Calculated properties

Formula, Space group, Functional, Result
MgSn₄O₅, P6₃mc, PBEsol, computed band gap 0.38 eV
Ru₃Cu₃Al₂, R3̄m, PBE, net magnetic moment μ 0.28 Bohr magnetons per atom